Computed values

With DFT-LDA, we obtain for As substituting for Ge in Ir2Mg4GeSi (space group P-6m2, #187) (substitution level 1/4) a density of states within about 0.4 eV of the Fermi level of 0.236 states/eV per atom.
Calculations on Cu substituting for Mn in FeMnSi2 (space group Fm-3m, #225) (substitution level 1/8) with DFT (PBEsol) yield a density of states within about 0.4 eV of the Fermi level of 0.651 states/eV per atom.
With PET-MAD-S 1.6 (machine-learned potential), we obtain for a neutral S vacancy (site 7 of 7) in Zn4Mg3S7 (space group Cm, #8) (42-atom supercell, referenced to the pure elements) a defect formation energy of 4.3 eV.
Calculations on the (100) surface of YNi2Sb2 (space group P4/nmm) (4.4 Å film) with MACE-MPA-0 (machine-learned potential) yield a surface energy of 0.7 J/m².
Calculations on PtPd7Mo4 (space group C2, #5) with SevenNet-0 (machine-learned potential) yield a volume of 15 Å³ per atom.
With DFT (PBEsol), we obtain for In substituting for Si in C-type Lu2Si2O7 (substitution level 1/8) a net spin moment of the cell of 1 μB and a largest spin moment on one atom of 0.230 μB.
Calculations on Zn substituting for Al in AlIr3V2 (space group P4/mmm, #123) (substitution level 1/4) with MS-PBEl (remark: doubtful: it includes the strain energy of another functional's geometry) yield a substitution energy of 1.4 eV.
With DFT-LDA, we obtain for Ga substituting for B (site 4 of 4) in CrW3B4 (space group P1, #1) (substitution level 1/16) a density of states within about 0.4 eV of the Fermi level of 0.431 states/eV per atom.